First-principles data

| compound | symmetry | case | functional | remark | result |
|---|---|---|---|---|---|
| Zn2SSe | P-4m2 | Bi substituting for Se, under -0.8% of biaxial strain in the (001) plane, 1 in 8 | PBEsol | - | lattice constant a 3.857 Å; lattice constant c 5.655 Å; mean distance from the doped site to its 4 nearest neighbours 2.599 Å; change in volume per atom 1.886 % |
| K2TaNbO6 | Fm-3m | neutral K vacancy, 30-atom cell, from the pure elements | BLYP | doubtful: it includes the strain energy of another functional's geometry | formation energy 4.21 eV |
| boron nitride (BN) | P-6m2 | point defect C_N (site 1 of 2), 12.5% C-doped | rVV10 | - | net spin moment of the cell 1 μB; largest spin moment on one atom 0.204 μB |
| ZrTiPd2Si4 (zirconium titanium palladium silicide) | Pm | - | PBEsol | - | density of states within about 0.4 eV of the Fermi level 0.451 states/eV per atom |